Calculated properties

Within r2SCANh, monoclinic ordered Hf₀.₇₅Ti₀.₂₅O₂ (space group P2/m) (at 6 GPa) is found to have a computed E_gap of 3.66 eV.
Sn2SSe3 (space group P-3m1) (-0.5% biaxial strain in the (0001) plane) was studied in PBE+D3(BJ), where its volume equals 24.7 A^3/atom.